## Li$_{5}$NaO$_{6}$ [R32]
HSE06 hybrid DFT results
remark: doubtful: the cell and its end members may not have kept one structure
energy of mixing from LiO and NaO in the P-6m2 structure: 57.56 meV/atom

## ordered Na$_{0.5}$Li$_{0.5}$O [P$\bar{6}$m2]
optB88-vdW results
energy of mixing from LiO and NaO in the P-6m2 structure: 175.2 meV/atom